Computed values

Crystal; Symmetry; Case; Method; Remark; Result; experimental value
AlBNP; P3m1; uniaxial [11-20] strain of +0.5%; HSE06@PBE; -; computed electronic band gap 2.1 eV; -
InB3N4; P-43m; -; MACE-MPA-0 (machine-learned potential); -; lowest zone-centre optic mode frequency (negative when imaginary) 232.6 cm-1; -
rock-salt LiH; -; -; PBEsol; -; "a 3.975 angstrom; ρ 0.841 g/cm³; mean nearest-neighbour distance 1.987 angstrom; mean separation ⟨d⟩ between hydrogen and its 6 closest neighbors 1.987 angstrom"; a = 4.063 Å (rock-salt, single crystal, 298 K, tritide, 7LiT isotopic composition, x-ray diffraction), density = 0.8 g/cm³ (rock-salt)
Ta3VC2; P3m1; -; RPBE; doubtful: it includes the strain energy of another functional's geometry; ΔEf -0.6 eV per atom; -